First-principles data

With r2SCAN with half a core hole, we obtain for an O atom (neighbours In at 2.16 Å (which has 6 O), In at 2.18 Å (6 O), In at 2.19 Å (6 O); 3.76 Å from the defect) at an O vacancy (charge 0; the missing O was bonded to 2 Ga and 1 Zn; nearest metals Zn at 1.4 Å, Ga at 1.6 Å, Ga at 2.6 Å, Ga at 3.2 Å and Zn at 3.5 Å) in amorphous InGaZnO4 (cooled at 3 K/ps) (1 eV broadening, energy scale calibrated to ZnO's measured peak) (remark: not checked against measurements; a learned potential made the glass) an oxygen K-edge photoabsorption cross section at peak 1 of 3 of 1.21 Mb, an O K-edge absorption cross section at the 2nd of 3 peaks of 0.92 Mb and an O K-edge XANES intensity at the top of peak 3 of 3 (as a cross section) of 0.82 Mb.